{"compound": "bare W(110)", "system": "reaction Mo(NtBu)2(NMe2)2 → Mo(NtBu)2(NMe2)* + NMe2* (Mo(NtBu)2(NMe2)2 = bis(tert-butylimido)bis(dimethylamido)molybdenum) at a full inhibitor layer of aniline (bound by aniline → C6H6N* + ½ H2; 2.7 per nm²), 1.48 nm² cell", "method": "optB88-vdW//r2SCAN+rVV10", "remark": "not checked against measurements", "ΔETS (vs. separated reactants) [eV]": 1.33, "transition-state energy relative to the adsorbed state [eV]": 2.61, "shift of the transition-state energy by the inhibitor, inhibited less uninhibited surface, each at its best site [eV]": 6.12, "ΔE, separated reactants → adsorbed products [eV]": -0.39}
{"compound": "amorphous HfO2 film surface with an areal OH density of 6.7/nm²", "system": "reaction O-H* + Hf(NEtMe)4 → O-Hf(NEtMe)3* + HNEtMe (Hf(NEtMe)4 = tetrakis(ethylmethylamido)hafnium) at a full inhibitor layer of ethanol (bound by EtOH + OH* → C2H5O* + H2O; 5.9 per nm²), less one molecule per cell,, 1.19 nm² periodic slab model", "method": "ωB97M-V//r2SCAN+rVV10", "remark": "not checked against measurements; one patch of a glass that a learned potential made", "ΔETS (vs. separated reactants) [eV]": 1.09, "shift of the transition-state energy by the inhibitor, inhibited less uninhibited surface, each at its best site [eV]": 3.34, "ΔE, separated reactants → adsorbed products [eV]": 0.01, "reaction energy to the fully separated products, referenced to the separated reactants [eV]": 0.13}